At the r2SCAN+rVV10 level, Cmcm BaPd(010) on Fm-3m NaF(100) (remark: this method failed a lab check: work of separation) shows a separation work of 0.311 J/m2.
According to r2SCAN+rVV10, trigonal lanthanum oxide (0001) on an yttrium orthovanadate (110) substrate has a separation work of 1.18 J/m2, a closest atomic contact across the interface of 2.15 angstrom and an interface dipole Δ of -1.27 eV.
According to r2SCAN+rVV10 with HSE06 band edges, sodium bromide (100)/potassium azide (112), coincidence cell 2 has a valence band offset E_v(NaBr) − E_v(KN3) of -0.640 eV and a conduction band offset E_c(NaBr) − E_c(KN3) of -0.822 eV.
According to r2SCAN+rVV10 with HSE06 band edges, Y6WO12 (11-20)/tungsten disulfide (0001) has a valence band offset E_v(Y6WO12) − E_v(WS2) of -0.116 eV and a conduction band offset E_c(Y6WO12) − E_c(WS2) of 2.80 eV.
According to r2SCAN+rVV10 with HSE06 band edges, Fm-3m CaF2(111) on C2/c Bi2Ti4O11(20-1), fit 2 has a valence band offset E_v(CaF2) − E_v(Bi2Ti4O11) of -3.13 eV and a conduction band offset E_c(CaF2) − E_c(Bi2Ti4O11) of 2.81 eV.
According to r2SCAN+rVV10, zirconium diselenide monolayer contacted by copper (111) has an energy per unit area to separate the interface into unrelaxed slabs of 1.05 J/m2, a sheet-to-surface distance of 2.34 angstrom, a WF of the contact of 4.91 eV and a ΔE_vac on adding the sheet of 0.0660 eV.
According to r2SCAN+rVV10 with HSE06 band edges, beryllium telluride (100)/silicon disulfide (010) has a valence band offset E_v(BeTe) − E_v(SiS2) of 3.32 eV and a conduction band offset E_c(BeTe) − E_c(SiS2) of 1.83 eV.
At the r2SCAN+rVV10 with HSE06 band edges level, a tungsten ditelluride/platinum ditelluride heterobilayer shows a conduction band offset E_c(WTe2) − E_c(PtTe2) of 0.227 eV.
At the HSE06+SOC level, the junction between In0.8125Ga0.1875As and Al0.75Ga0.25As0.5625Sb0.4375, coherently strained to (001)-oriented InP shows a conduction band offset E_c(Al0.75Ga0.25As0.5625Sb0.4375) − E_c(In0.8125Ga0.1875As) of 1.05 eV, a valence band offset E_v(In0.8125Ga0.1875As) − E_v(Al0.75Ga0.25As0.5625Sb0.4375) of 0.0684 eV, a calculated E_g(In0.8125Ga0.1875As) of 0.421 eV and a calculated E_g(Al0.75Ga0.25As0.5625Sb0.4375) of 1.54 eV.
According to r2SCAN+rVV10, strontium (0001) on a zirconium disilicide (021) substrate, coincidence cell 2 has a separation work of 1.98 J/m2, a closest atomic contact across the interface of 3.00 angstrom and a contact potential difference of -2.00 eV.
At the r2SCAN+rVV10 level, copper (111) on a titanium (0001) substrate, coincidence cell 2 shows a separation work of 4.06 J/m2, a closest atomic contact across the interface of 2.42 angstrom and a contact potential difference of 0.111 eV.
At the r2SCAN+rVV10 level, a PtSeS/Mo0.5W0.5Te2 heterobilayer shows a binding energy E_b of 16.1 meV Å⁻², a separation between the two sheets of 3.58 angstrom and an interface dipole Δ of 0.221 eV.
According to r2SCAN+rVV10 with HSE06 band edges, Pnma Ni2Si(100) on F-43m CuI(110) (remark: this method failed a lab check: a barrier's change between two metals on one substrate) has a Schottky barrier height for electrons of 1.60 eV and a Schottky barrier height for holes of 0.952 eV.
According to HSE06+SOC, In0.5625Al0.0625Ga0.375As/In0.5Ga0.5As on InP(001) has a conduction band offset E_c(In0.5Ga0.5As) − E_c(In0.5625Al0.0625Ga0.375As) of -0.0153 eV, a valence band offset E_v(In0.5625Al0.0625Ga0.375As) − E_v(In0.5Ga0.5As) of -0.0241 eV, a calculated E_g(In0.5625Al0.0625Ga0.375As) of 0.691 eV and a calculated E_g(In0.5Ga0.5As) of 0.652 eV.
According to HSE06+SOC, the junction between cadmium telluride and Zn0.1875Cd0.25Mg0.5625Te, coherently strained to (001)-oriented CdTe has a conduction band offset E_c(Zn0.1875Cd0.25Mg0.5625Te) − E_c(CdTe) of 0.584 eV, a valence band offset E_v(CdTe) − E_v(Zn0.1875Cd0.25Mg0.5625Te) of 0.307 eV, a calculated E_g(CdTe) of 1.27 eV and a calculated E_g(Zn0.1875Cd0.25Mg0.5625Te) of 2.16 eV.
According to a dielectric-dependent hybrid+SOC, the junction between strontium zirconate and SrZr0.25Sn0.75O3, coherently strained to (001)-oriented SrZrO3 (remark: this method failed a lab check: barrier for electrons) has a conduction band offset E_c(SrZr0.25Sn0.75O3) − E_c(SrZrO3) of -0.812 eV.